Computed values

We ran SevenNet-l3i5 (machine-learned potential) on Ag5Sn [Cmmm] and found that its elastic Debye temperature is 144.3 K. We ran DFT-PBEsol on FeVNb [Pmmn] (2 + 2 superlattice) and found that its elastic Debye temperature is 434.9 K. We ran DFT-PBEsol on Ta5V5Ru2 [Pmma] (2 + 2 superlattice) and found that its elastic Debye temperature is 351.6 K. We ran Stillinger-Weber (force field) on Hg2ZnTeSe2 [Cmc21] and found that its elastic Debye temperature is 184.9 K. We ran PET-OMat-S (machine-learned potential) on GaRhMo3V3 [R3] (1 + 1 superlattice) and found that its elastic Debye temperature is 435.6 K. We ran SevenNet-0 (machine-learned potential) on BaSrCu6Si2 [P-4m2] (1 + 1 superlattice) and found that its elastic Debye temperature is 255.7 K. When GaAlN2 [R3m] (2 + 2 superlattice) is calculated with DFT-r2SCAN, the elastic Debye temperature is 757.1 K. When RuFeLa2Ge2 [P-4m2] (1 + 1 superlattice) is calculated with DFT-r2SCAN, the elastic Debye temperature is 260.4 K. When SrCaGe2N2 [P21/m] (2 + 2 superlattice) is calculated with DFT-PBEsol, the elastic Debye temperature is 400.4 K. We ran PET-OMat-S (machine-learned potential) on Ti2Ni2SiGe [P21/m] (2 + 2 superlattice) and found that its elastic Debye temperature is 492.7 K. We ran MACE-MPA-0 (machine-learned potential) on VHf4 [C2/m] and found that its elastic Debye temperature is 208.5 K. When PtIrSi2 [Pmc21] (1 + 1 superlattice) is calculated with MACE-MPA-0 (machine-learned potential), the elastic Debye temperature is 360.0 K. We ran MACE-MPA-0 (machine-learned potential) on Na4SiGeO6 [Cm] (1 + 1 superlattice) and found that its elastic Debye temperature is 451.0 K. We ran MACE-MPA-0 (machine-learned potential) on RuBC [Pmm2] (1 + 1 superlattice) and found that its elastic Debye temperature is 535.0 K. When Cu2NaKTeSe [P3m1] (1 + 1 superlattice) is calculated with DFT-r2SCAN, the elastic Debye temperature is 253.7 K. We ran PET-MAD-S 1.6 (machine-learned potential) on BaCaHg2Ge2 [P-3m1] (1 + 1 superlattice) and found that its elastic Debye temperature is 217.2 K. We ran DFT-PBEsol on NiCuO2 [Pmmm] (3 + 3 superlattice) and found that its elastic Debye temperature is 366.5 K. We ran DFT-PBEsol on BaSrAu2As2 [P-3m1] (1 + 1 superlattice) and found that its elastic Debye temperature is 233.9 K. When PdCu2Ta [Pmmn] is calculated with PET-OMat-S (machine-learned potential), the elastic Debye temperature is 328.2 K. When RhIrV2 [Cmmm] (1 + 1 superlattice) is calculated with DFT-PBEsol, the elastic Debye temperature is 420.6 K. When InSmTeSe [R3m] (1 + 1 superlattice) is calculated with PET-OMat-S (machine-learned potential), the elastic Debye temperature is 181.8 K. When GaAlCoIr2FeMn2 [Pmm2] (1 + 1 superlattice) is calculated with PET-OMat-S (machine-learned potential), the elastic Debye temperature is 391.9 K. When LuYSrH8 [Pmmm] (1 + 1 superlattice) is calculated with PET-OMAD-S (machine-learned potential), the elastic Debye temperature is 377.9 K. We ran MACE-MPA-0 (machine-learned potential) on Cu2Ag [Cmcm] and found that its elastic Debye temperature is 270.4 K. When ZnMgS2 [P3m1] (1 + 1 superlattice) is calculated with DFT-PBEsol, the elastic Debye temperature is 334.9 K. We ran SevenNet-l3i5 (machine-learned potential) on CoPt2W [Cmcm] and found that its elastic Debye temperature is 230.0 K. We ran DFT (LDA) on GaAlTiCd [Pmmm] (1 + 1 superlattice) and found that its elastic Debye temperature is 421.9 K. When Nb2CaSrO6 [P4/mmm] (1 + 1 superlattice) is calculated with DFT-PBEsol, the elastic Debye temperature is 542.9 K. When SnInTi6 [Pmm2] (1 + 1 superlattice) is calculated with MACE-MPA-0 (machine-learned potential), the elastic Debye temperature is 301.8 K. When MoWFe6 [Amm2] (1 + 1 superlattice) is calculated with EAM (force field), the elastic Debye temperature is 428.5 K. We ran PET-OMAD-S (machine-learned potential) on VTiB2 [Amm2] (1 + 1 superlattice) and found that its elastic Debye temperature is 921.7 K. When IrRuFe6 [P-6m2] (1 + 1 superlattice) is calculated with SevenNet-0 (machine-learned potential), the elastic Debye temperature is 289.6 K.